Simulation summary

[r2SCAN with HSE06 band edges] SrHg2O2Cl2 (space group P21/c), fluorine substitutional on oxygen, site 4e at 0.33 0.08 1.0, in equilibrium with the phases into which the crystal would decompose: formation energy for EF in the middle of the band gap = 0.99 eV
[r2SCAN with HSE06 band edges] X2 phase Y2SiO5, arsenic substitutional on silicon, in the growth that favours it most: formation energy for EF in the middle of the band gap = 0.51 eV
[r2SCAN with HSE06 band edges] Gd2S3-type Y2O3, hafnium substitutional on yttrium, site 4c at 0.26 0.25 0.95, in the growth that favours it most (remark: further charges may be stable): formation energy for EF in the middle of the band gap = -1.47 eV
[r2SCAN with HSE06 band edges] La3BO3N2 (space group Pnma), fluorine substitutional on oxygen, site 4c at 0.47 0.25 0.11, in the growth that favours it most (remark: further charges may be stable): formation energy for EF in the middle of the band gap = -0.90 eV
[r2SCAN with HSE06 band edges] LiTaF6 (space group R-3), Hf on Ta's site, in the growth that favours it most (remark: further charges may be stable): formation energy for EF in the middle of the band gap = 0.47 eV
[r2SCAN with HSE06 band edges] BaHf2O5 (barium hafnium oxide) (space group C2/m), nitrogen substitutional on oxygen, site 4i at 0.24 0 0.9, in the growth that favours it most (remark: further charges may be stable): formation energy for EF in the middle of the band gap = 0.48 eV
[r2SCAN with HSE06 band edges] t-HfO2, scandium substitutional on hafnium, in the growth that favours it most: formation energy for EF in the middle of the band gap = -0.46 eV
[r2SCAN with HSE06 band edges] LaNbO4 (lanthanum niobium oxide) (space group I41/a), niobium-on-lanthanum antisite defect, in the growth that favours it most: formation energy for EF in the middle of the band gap = 0.39 eV
[r2SCAN with HSE06 band edges] tetragonal PbTiO3, titanium-on-lead antisite defect, in the growth that favours it most (remark: further charges may be stable): formation energy for EF in the middle of the band gap = 1.51 eV
[r2SCAN with HSE06 band edges] cubic BaSnO3 (space group Pm-3m), Ba on Sn's site, in the growth that favours it most: formation energy for EF in the middle of the band gap = 5.64 eV
[r2SCAN with HSE06 band edges] Ag25Bi3O18 (silver bismuth oxide) (space group P-3), chlorine substitutional on oxygen, site 6g at 0.16 0.46 0.06, in equilibrium with the phases into which the crystal would decompose (remark: further charges may be stable): formation energy for EF in the middle of the band gap = 0.35 eV
[r2SCAN with HSE06 band edges] cristobalite-type GeO2 (space group P41212), chromium substitutional on germanium, in the growth that favours it most: formation energy for EF in the middle of the band gap = 1.17 eV
[r2SCAN with HSE06 band edges] R-Nb2O5 (space group C2/m), tungsten substitutional on niobium, in the growth that favours it most (remark: further charges may be stable): formation energy for EF in the middle of the band gap = -0.52 eV
[r2SCAN with HSE06 band edges] La3SbO3 (space group C2/m), N on O's site, site 4i at 0.34 0 0.99, in the growth that favours it most: formation energy for EF in the middle of the band gap = -0.61 eV
[r2SCAN with HSE06 band edges] SrAl2GeO6 (space group C2/c), Ni on Al's site, in the growth that favours it most: formation energy for EF in the middle of the band gap = 1.29 eV
[r2SCAN with HSE06 band edges] ZnWO3F2 (space group Cmcm), W on Zn's site, in the growth that favours it most (remark: further charges may be stable): formation energy for EF in the middle of the band gap = -2.08 eV
[r2SCAN with HSE06 band edges] La2Ti2SiO9 (space group C2/m), niobium substitutional on titanium, site 4i at 0.42 0 0.55, in the growth that favours it most (remark: further charges may be stable): formation energy for EF in the middle of the band gap = -1.70 eV
[r2SCAN with HSE06 band edges] Y2Hf2O5Se2 (space group I4/mmm), niobium substitutional on hafnium, in the growth that favours it most (remark: further charges may be stable): formation energy for EF in the middle of the band gap = 0.99 eV
[r2SCAN+rVV10 with HSE06 band edges] CsTmZnSe3 (cesium thulium zinc selenide) (space group Cmcm), gadolinium substitutional on thulium, in the growth that favours it most: formation energy for EF in the middle of the band gap = -0.01 eV
[r2SCAN with HSE06 band edges] BaZrN2 (space group P4/nmm), Ho on Ba's site, in the growth that favours it most (remark: further charges may be stable): formation energy for EF in the middle of the band gap = 0.79 eV
[r2SCAN with HSE06 band edges] Ba3ZnNb2O9 (barium zinc niobium oxide) (space group P-3m1), niobium-on-zinc antisite defect, in the growth that favours it most (remark: further charges may be stable): formation energy for EF in the middle of the band gap = -3.78 eV
[r2SCAN with HSE06 band edges] La(CO3)F (space group P-62m), calcium substitutional on lanthanum, in the growth that favours it most (remark: further charges may be stable; The perfect crystal gains by a distortion that a defect or a carrier set off in another calculation, so it is probably unstable at 0 K, and these numbers are for the undistorted form): formation energy for EF in the middle of the band gap = -0.82 eV
[r2SCAN with HSE06 band edges] Ca2TiSnSi2O10 (space group P-1), aluminum substitutional on titanium, in the growth that favours it most: formation energy for EF in the middle of the band gap = 0.77 eV
[r2SCAN with HSE06 band edges] ordered Ga1.5Al0.5O3 (space group R-3), magnesium substitutional on gallium, site 6c at 0 0 0.18, in the growth that favours it most: formation energy for EF in the middle of the band gap = 0.68 eV
[r2SCAN with HSE06 band edges] K2Zn(H2P2O7)2·2H2O (space group P-1), aluminum substitutional on zinc, in the growth that favours it most (remark: further charges may be stable): formation energy for EF in the middle of the band gap = 0.75 eV
[r2SCAN with HSE06 band edges] pyrochlore Sc2Si2O7 (space group Fd-3m), Ni on Sc's site, in the growth that favours it most: formation energy for EF in the middle of the band gap = -0.08 eV
[r2SCAN with HSE06 band edges] Ba3Bi2(PO4)4 (space group C2/c), barium-on-bismuth antisite defect, in the growth that favours it most (remark: further charges may be stable): formation energy for EF in the middle of the band gap = 0.06 eV
[r2SCAN with HSE06 band edges] BaGa2Ge2O8 (space group P21/c), cobalt substitutional on gallium, site 4e at 0.43 0.08 0.73, in the growth that favours it most (remark: further charges may be stable): formation energy for EF in the middle of the band gap = 0.82 eV
[r2SCAN with HSE06 band edges] BaMg3(CO3)4 (space group R32), lanthanum substitutional on barium, in the growth that favours it most (remark: further charges may be stable): formation energy for EF in the middle of the band gap = 0.31 eV
[r2SCAN with HSE06 band edges] hexagonal RbMgF3, interstitial rubidium, in the growth that favours it most: formation energy for EF in the middle of the band gap = 2.16 eV
[r2SCAN with HSE06 band edges] orthorhombic YF3, titanium substitutional on yttrium, in the growth that favours it most (remark: further charges may be stable): formation energy for EF in the middle of the band gap = 0.92 eV
[r2SCAN with HSE06 band edges] monoclinic SrNb2O6, oxygen vacancy defect, site 4e at 0.25 0.14 0.37, in the growth that favours it most (remark: further charges may be stable): formation energy for EF in the middle of the band gap = -1.82 eV